compound  symmetry  case  functional  result
ordered MgS0.8Te0.2  I-4m2, no. 119  -  vdW-DF-cx  electron effective mass 0.27 m0
HfZrTi2O8  P422, no. 89  [110] axis strained uniaxially by -1.5%  GGA-PBEsol  atomic volume 10.3 Å³/atom
BaCaZr2O6  P4/mmm, no. 123  starting from P4/mmm structure 2  HSE06@PBE  computed band-gap energy 5.13 eV
WSeTe  -  sheet, -2.4% biaxial strain in its plane  r²SCAN+rVV10  E_vac − E_VBM 4.93 eV